## H2O adsorbed on Ru(0001) precovered with 3.1 Me-amd per nm², 1.59 nm² cell, Me-amd: N,N'-dimethylacetamidinate
RPBE//rev-vdW-DF2 results
remark: the same calculation in rev-vdW-DF2 missed its lab check on clean surfaces; the clean surface's cell may differ in width
weakening of adsorption relative to the clean surface (positive if weaker): 0.24 eV

## COOH coadsorbed with EtCp on Rh(211) (EtCp preadsorbed at 1.7 nm⁻²), in-plane cell area 1.78 nm²
rev-vdW-DF2 results
remark: this method missed its lab check on clean surfaces; the clean surface's cell may differ in width
weakening of adsorption relative to the clean surface (positive if weaker): -0.16 eV